Simulation summary

## MoWO4 [Cmmm, #65]
r²SCAN+U results
maximum phonon wavenumber: 783 cm⁻¹
average phonon frequency: 383 cm⁻¹
Debye temperature from the mean lattice vibrational frequency: 735 K
largest phonon DOS gap: 0 cm⁻¹
zero-point energy correction: 71.2 meV atom⁻¹
mass-specific isochoric heat capacity at 298 K: 0.323 J/g·K